Simulation summary

We ran r2SCAN molecular dynamics on the recoil ejection of S from the surface of monolayer of MoS2, then modified (S replaced by 2 O: 2.9 per nm²) (S atom 2.17 Å below the topmost atom, with 4 S-Mo bonds to the surface, recoil along the outward surface normal, 1.40 nm² cell, 0 K) (remark: not checked against measurements) and found that its outward kinetic energy of escaped sulfur (estimated, 7.75 eV recoil) is 0.81 eV and its outward kinetic energy of escaped sulfur (estimated, 8.385 eV recoil) is 1.72 eV.